Calculated properties

Sn5Mg (P-62m), [0001] axis strained uniaxially by +2.25% by DFT (PBEsol) -> wavenumber of the lowest-lying optical phonon at the Brillouin zone centre (negative if imaginary) 16.24 cm^-1
SnPb2STeSe (Imm2) by LAK -> conduction-band effective mass 0.22 m₀